First-principles data

formula & case & functional & remark & result \\
\hline
hcp Ru asymmetric 70° GB (10 $\bar{6}$ $\bar{4}$ 1)/(8 $\bar{6}$ $\bar{2}$ $\bar{9}$) with interstitial O & 137 sites prescreened with a machine-learned potential, this one at rank 100 from the most stable, 0.99 solute atoms per square nanometre & LAK + Landauer transport & the same calculation in r2SCAN missed its lab check on pure metals' clean boundaries & excess specific resistance relative to the clean boundary 0.068 fΩ m²; ASR (area-specific resistance) 0.833 fΩ m²; R̄ (incident from (10 $\bar{6}$ $\bar{4}$ 1) grain) 54.1 %; R̄ (incident from (8 $\bar{6}$ $\bar{2}$ $\bar{9}$) grain) 59.6 %; G/A (Landauer) 0.6822 ×10¹⁵ S/m² \\
Mg in the Σ = 5 (310) symmetric tilt boundary of fcc Cu, tilt axis [001] & on Cu sites, solute coverage 1.24 atoms/nm² & r²SCAN + Landauer transport & this method missed its lab check on pure metals' clean boundaries; may not be converged & excess specific resistance relative to the clean boundary -0.004 fΩ m²; ASR (area-specific resistance) 0.148 fΩ m²; average electron reflection coefficient 14.5 %; G/A (Landauer) 0.9788 ×10¹⁵ S/m² \\
H-decorated Σ13(510)/[001] STGB in bcc-Mo & interstitially segregated, 1.32 solute atoms per square nanometre & LAK + Landauer transport & the same calculation in r2SCAN missed its lab check on pure metals' clean boundaries; may not be converged & excess specific resistance relative to the clean boundary -0.041 fΩ m²; ASR (area-specific resistance) 0.584 fΩ m²; average electron reflection coefficient 41.0 %; G/A (Landauer) 0.7025 ×10¹⁵ S/m² \\